Simulation summary

crystal  symmetry  functional  lowest ω_opt(Γ) (< 0 if imaginary) [cm^-1]
MgCuP  P4/nmm  r²SCAN  99.98